Formula; Space group; Case; Functional; Remark; Substitutional energy [eV]
tetragonal Ag3Cu; P4/nmm; silver-site cadmium (site 3 of 3), 1 in 24; PET-OMat-S (machine-learned potential); -; -0.20
rhombohedral Pb7S6Te; R-3m; tellurium-site arsenic, 1 in 4; HSE06; doubtful: it includes the strain energy of another functional's geometry; 1.54
orthorhombic YPt2Ge; Pnma; germanium-site silicon, 1 in 8; r²SCAN; -; -0.59
orthorhombic SrZrCu10; Pmmm; copper-site silver (site 2 of 5), 1 in 20; r²SCAN; -; -0.04
tetragonal Mn3Co4Si; I4/mmm; silicon-site germanium, 1 in 4; PET-OMat-S (machine-learned potential); -; 0.78
tetragonal tin selenide; I4/m; tin-site bismuth, 1 in 12; PBEsol; -; 0.77
orthorhombic TiNb6Ga; Amm2; titanium-site tungsten, 1 in 4; mBEEF; doubtful: it includes the strain energy of another functional's geometry; 0.41
tetragonal CsLi2BaBr5; P4/mmm; barium-site rubidium, 1 in 4; PBEsol; -; 4.04
V5MoFe2; I4/mmm; W substituting for Mo, 1 in 4; PET-OMat-S (machine-learned potential); -; 0.17
tetragonal TiCoAl; I4mm; titanium-site niobium, 1 in 9; TM; doubtful: it includes the strain energy of another functional's geometry; 0.29
tetragonal Pt2Ni2GeSi; P4mm; nickel-site cobalt, 1 in 8; r²SCAN; -; 0.43
monoclinic Hf2Ti3C4; C2/m; carbon-site boron (next to 1 Hf and 5 Ti), 1 in 12; MACE-MPA-0 (machine-learned potential); -; 1.31
beta-aluminum titanate; -; titanium-site zirconium, 1 in 6; PBEsol; -; -0.37
rhombohedral RbPt2Se3; R-3m; selenium-site sulfur, 1 in 12; PET-MAD-S 1.6 (machine-learned potential); -; -0.13
monoclinic Pb4SnSTe4; Cm; tellurium-site bismuth (site 4 of 4), 1 in 12; vdW-DF2; -; 1.50
Fe5Al8; I-43m; Mn substituting for Al (12-fold site), 1 in 16; r²SCAN; doubtful: it includes the strain energy of another functional's geometry; 0.27
L12 TiPt3; -; platinum-site cobalt, 1 in 24; PBEsol; -; 0.45
BaLa2ZnS5; I4/mcm; Ca substituting for La, 1 in 8; PBEsol; -; 2.08
trigonal Sc6RuP2; P31m; scandium-site zirconium (11-fold site), 1 in 18; mBEEF; doubtful: it includes the strain energy of another functional's geometry; -0.13
rhombohedral ordered SnS0.5Se0.5; R3m; tin-site indium (next to 3 S), 1 in 14; r²SCAN+rVV10; doubtful: it includes the strain energy of another functional's geometry; -0.21
cubic zinc nitride; Ia-3; zinc-site gallium, 1 in 24; PET-OMat-S (machine-learned potential); -; -0.24
A15 V3Sb; Pm-3n; antimony-site silicon, 1 in 8; rev-vdW-DF2; doubtful: it includes the strain energy of another functional's geometry; -1.25
geikielite (magnesium titanate); R-3; magnesium-site bismuth, 1 in 8; r²SCAN+D3(BJ); doubtful: it includes the strain energy of another functional's geometry; 6.40
triclinic CsPH; P1; cesium-site potassium (10-fold site), 1 in 12; SG4; -; 0.22